First-principles data

crystal & case & theory & remark & result \\
\hline
amorphous indium gallium zinc oxide with an atomic ratio of In:Ga:Zn = 3:1:1 & In atom (bonded to 5 O; 2.93 Å from the defect) at an O vacancy (charge +2; the missing O was bonded to 3 In and 1 Zn; nearest metals In at 2.5 Å, In at 2.6 Å, Zn at 2.7 Å, In at 2.9 Å and In at 3.4 Å) & LAK on r²SCAN geometries & such values missed their lab check, which had only other elements; a learned potential made the glass & C_Q(¹¹⁵In) 369 MHz \\
amorphous indium gallium zinc oxide with an atomic ratio of In:Ga:Zn = 2:1:2 & In atom (neighbours O at 2.18, 2.18, 2.19 and 2.22 Å; H at 1.89 and 2.10 Å; nearest metal Zn at 3.00 Å; 1.89 Å from the defect) at an O vacancy holding two H (charge 0; as two H on metals; the missing O was bonded to 3 In and 1 Zn; nearest metals In at 2.0 Å, Zn at 2.1 Å, In at 2.2 Å, In at 2.3 Å and Zn at 3.6 Å) & LAK on r²SCAN geometries & such values missed their lab check, which had only other elements; a learned potential made the glass & C_Q(¹¹⁵In) -171 MHz; quadrupole asymmetry parameter η 0.82 \\
non-crystalline In-Ga oxide of metal composition In:Ga = 2:1 & In atom (bonded to 6 O; to 7 O without the defect; 3.91 Å from the defect) at an O vacancy (charge +2; the missing O was bonded to 2 In and 1 Ga; nearest metals In at 2.0 Å, In at 2.1 Å, Ga at 2.4 Å, In at 2.9 Å and Ga at 3.4 Å) & HSE06 on r²SCAN geometries & such values missed their lab check, which had only other elements; a learned potential made the glass; includes a lasting rearrangement of the glass & C_Q(¹¹⁵In) 93 MHz \\
non-crystalline In-Zn oxide of metal composition In:Zn = 5:1 & In atom (with a share of the trapped electrons; neighbours O at 2.04, 2.09 and 2.11 Å; nearest metal In at 2.88 Å; 1.65 Å from the defect) at an O vacancy (charge 0; the missing O was bonded to 3 In; nearest metals In at 1.6 Å, In at 1.7 Å, In at 2.0 Å and In at 3.8 Å) & LAK on r²SCAN geometries & such values missed their lab check, which had only other elements; a learned potential made the glass & C_Q(¹¹⁵In) -151 MHz; quadrupole asymmetry parameter η 0.16 \\
amorphous In-Ga-Zn oxide (In:Ga:Zn = 1:4:1) & In atom (bonded to 5 O at 2.03 to 2.18 Å), defect-free, quenched sample 6 & LAK on r²SCAN geometries & such values missed their lab check, which had only other elements; a learned potential made the glass & C_Q(¹¹⁵In) 131 MHz \\
amorphous In2O3 (a-In2O3) & In atom (bonded to 5 O; 3.74 Å from the defect) at interstitial H (charge -1; as a hydroxyl; nearest metals In at 2.5 Å, In at 2.6 Å, In at 2.8 Å, In at 2.9 Å and In at 3.0 Å) & HSE06 on r²SCAN geometries & such values missed their lab check, which had only other elements; a learned potential made the glass; it may ionize in a larger cell; metals trap two of the electrons, and in HSE06 such forms are almost never as stable as charge +1; includes a lasting rearrangement of the glass & C_Q(¹¹⁵In) 174 MHz \\
amorphous InGaZnO4 (a-InGaZnO4) & In atom (bonded to 6 O; 3.98 Å from the defect) at an O vacancy with one H 3.4 Å away (charge -1; as H on metal; the missing O was bonded to 3 In and 1 Ga; the metals nearest to the vacant site are Ga at 1.5 Å, Zn at 1.9 Å, Ga at 2.2 Å, Zn at 3.2 Å and Ga at 3.3 Å) & r²SCAN & such values missed their lab check, which had only other elements; a learned potential made the glass; metals trap two of the electrons, and in HSE06 such forms are almost never as stable as charge +1; the sign means little, as η is near 1 & C_Q(¹¹⁵In) 144 MHz; quadrupole asymmetry parameter η 0.94 \\
amorphous In-Ga-Zn oxide (In:Ga:Zn = 2:3:1) & In atom (bonded to 6 O at 2.09 to 2.33 Å), defect-free, quenched sample 8 & r²SCAN with semicore states & such values missed their lab check, which had only other elements; a learned potential made the glass & C_Q(¹¹⁵In) 133 MHz \\
amorphous In-Ga-Zn oxide (In:Ga:Zn = 3:2:1) & In atom (bonded to 5 O at 2.05 to 2.33 Å), defect-free, quenched sample 5 & LAK on r²SCAN geometries & such values missed their lab check, which had only other elements; a learned potential made the glass & C_Q(¹¹⁵In) -313 MHz \\
amorphous indium gallium zinc oxide with an atomic ratio of In:Ga:Zn = 5:1:3 & In atom (bonded to 5 O and 1 H; to 6 O without the defect; 1.96 Å from the defect) at an O vacancy holding one H (charge -1; as H on metal; the missing O was bonded to 1 In, 1 Ga and 1 Zn; nearest metals Zn at 1.5 Å, In at 2.1 Å, Ga at 2.5 Å, Zn at 3.3 Å and Zn at 3.4 Å) & LAK on r²SCAN geometries & such values missed their lab check, which had only other elements; a learned potential made the glass; it may ionize in a larger cell; metals trap two of the electrons, and in HSE06 such forms are almost never as stable as charge +1 & C_Q(¹¹⁵In) -114 MHz \\
amorphous In-Ga oxide (In:Ga = 3:1) & In atom (bonded to 5 O; 3.29 Å from the defect) at an O vacancy (charge +2; the missing O was bonded to 4 In; nearest metals In at 2.2 Å, In at 2.4 Å, In at 2.7 Å, In at 2.7 Å and In at 3.3 Å) & HSE06 on r²SCAN geometries & such values missed their lab check, which had only other elements; a learned potential made the glass; includes a lasting rearrangement of the glass & C_Q(¹¹⁵In) 155 MHz \\
non-crystalline In-Zn oxide of metal composition In:Zn = 1:2 & In atom (bonded to 6 O at 2.12 to 2.26 Å), defect-free, quenched sample 7 & LAK on r²SCAN geometries & such values missed their lab check, which had only other elements; a learned potential made the glass & C_Q(¹¹⁵In) -174 MHz \\
amorphous In-Zn oxide (In:Zn = 1:3) & In atom (bonded to 6 O; 3.81 Å from the defect) at an O vacancy (charge 0; the missing O was bonded to 1 In and 3 Zn; nearest metals Zn at 1.6 Å, Zn at 1.8 Å, Zn at 1.8 Å, In at 2.6 Å and Zn at 3.1 Å) & r²SCAN & such values missed their lab check, which had only other elements; a learned potential made the glass & C_Q(¹¹⁵In) 198 MHz; quadrupole asymmetry parameter η 0.44 \\
amorphous indium gallium zinc oxide with an atomic ratio of In:Ga:Zn = 4:1:1 & In atom (with a share of the trapped electrons; neighbours O at 2.12, 2.32, 2.41, 2.41, 2.53 and 2.64 Å; nearest metal In at 2.87 Å; 2.83 Å from the defect) at interstitial H (charge -1; as a hydroxyl; nearest metals In at 2.5 Å, In at 2.5 Å, Zn at 2.5 Å, In at 2.8 Å and In at 3.0 Å) & LAK on r²SCAN geometries & such values missed their lab check, which had only other elements; a learned potential made the glass; metals trap two of the electrons, and in HSE06 such forms are almost never as stable as charge +1; includes a lasting rearrangement of the glass & C_Q(¹¹⁵In) -370 MHz; quadrupole asymmetry parameter η 0.22 \\
non-crystalline In-Zn oxide of metal composition In:Zn = 2:1 & In atom (with a share of the trapped electrons; neighbours O at 2.07, 2.40, 2.41 and 2.46 Å; nearest metal In at 3.00 Å; 1.59 Å from the defect) at an O vacancy (charge 0; the missing O was bonded to 3 In and 1 Zn; nearest metals In at 1.6 Å, In at 2.1 Å, In at 2.4 Å, Zn at 2.7 Å and In at 3.7 Å) & LAK on r²SCAN geometries & such values missed their lab check, which had only other elements; a learned potential made the glass; it may ionize in a larger cell & C_Q(¹¹⁵In) -435 MHz; quadrupole asymmetry parameter η 0.11 \\
amorphous indium gallium zinc oxide with an atomic ratio of In:Ga:Zn = 1:2:1 & In atom (bonded to 6 O; 2.70 Å from the defect) at interstitial H (charge +1; as a hydroxyl; nearest metals Ga at 2.3 Å, Ga at 2.6 Å, In at 2.7 Å, Ga at 2.8 Å and In at 3.0 Å) & HSE06 on r²SCAN geometries & such values missed their lab check, which had only other elements; a learned potential made the glass & C_Q(¹¹⁵In) 229 MHz \\